Calculated properties

According to LAK on r2SCAN geometries, the 36 In atoms in non-crystalline In–Ga–Zn oxide with [In]:[Ga]:[Zn] = 3:2:1 (pristine, quenched model 6) (remark: such values missed their lab check, which had only other elements; a learned potential made the glass) has a mean absolute ¹¹⁵In quadrupolar coupling constant C_Q over all sites of 186 MHz, an average magnitude of C_Q(¹¹⁵In) for the 19 In atoms bonded to 5 O of 181 MHz and an average magnitude of C_Q(¹¹⁵In) for the 16 In atoms bonded to 6 O of 193 MHz. According to r2SCAN with semicore states, the 18 In atoms in non-crystalline In–Ga–Zn oxide with [In]:[Ga]:[Zn] = 1:1:2 (pristine, quenched model 7) (remark: such values missed their lab check, which had only other elements; a learned potential made the glass) has a mean absolute ¹¹⁵In quadrupolar coupling constant C_Q over all sites of 225 MHz, an average magnitude of C_Q(¹¹⁵In) for the 6 In atoms bonded to 5 O of 237 MHz and an average magnitude of C_Q(¹¹⁵In) for the 11 In atoms bonded to 6 O of 216 MHz. At the LAK on r2SCAN geometries level, the 36 In atoms in amorphous In-Ga oxide (In:Ga = 1:1) (defect-free, quenched sample 7) (remark: such values missed their lab check, which had only other elements; a learned potential made the glass) shows a mean absolute ¹¹⁵In quadrupolar coupling constant C_Q over all sites of 215 MHz, an average magnitude of C_Q(¹¹⁵In) for the 16 In atoms bonded to 5 O of 225 MHz and an average magnitude of C_Q(¹¹⁵In) for the 19 In atoms bonded to 6 O of 201 MHz. At the LAK on r2SCAN geometries level, the 42 In atoms in amorphous In-Ga-Zn oxide (In:Ga:Zn = 3:1:1) (defect-free, quenched sample 5) (remark: such values missed their lab check, which had only other elements; a learned potential made the glass) shows a mean absolute ¹¹⁵In quadrupolar coupling constant C_Q over all sites of 203 MHz, an average magnitude of C_Q(¹¹⁵In) for the 19 In atoms bonded to 5 O of 209 MHz and an average magnitude of C_Q(¹¹⁵In) for the 21 In atoms bonded to 6 O of 195 MHz. According to LAK on r2SCAN geometries, the 24 In atoms in non-crystalline In–Ga–Zn oxide with [In]:[Ga]:[Zn] = 2:3:1 (pristine, quenched model 6) (remark: such values missed their lab check, which had only other elements; a learned potential made the glass) has a mean absolute ¹¹⁵In quadrupolar coupling constant C_Q over all sites of 218 MHz, an average magnitude of C_Q(¹¹⁵In) for the 10 In atoms bonded to 5 O of 254 MHz and an average magnitude of C_Q(¹¹⁵In) for the 13 In atoms bonded to 6 O of 192 MHz. According to r2SCAN with semicore states, the 12 In atoms in non-crystalline In–Ga–Zn oxide with [In]:[Ga]:[Zn] = 1:4:1 (pristine, quenched model 4) (remark: such values missed their lab check, which had only other elements; a learned potential made the glass) has a mean absolute ¹¹⁵In quadrupolar coupling constant C_Q over all sites of 221 MHz, an average magnitude of C_Q(¹¹⁵In) for the 3 In atoms bonded to 5 O of 277 MHz and an average magnitude of C_Q(¹¹⁵In) for the 9 In atoms bonded to 6 O of 203 MHz. According to r2SCAN with semicore states, the 7 In atoms in non-crystalline In–Ga–Zn oxide with [In]:[Ga]:[Zn] = 1:3:6 (pristine, quenched model 6) (remark: such values missed their lab check, which had only other elements; a learned potential made the glass) has a mean absolute ¹¹⁵In quadrupolar coupling constant C_Q over all sites of 191 MHz, an average magnitude of C_Q(¹¹⁵In) for the 4 In atoms bonded to 5 O of 213 MHz and an average magnitude of C_Q(¹¹⁵In) for the 3 In atoms bonded to 6 O of 161 MHz.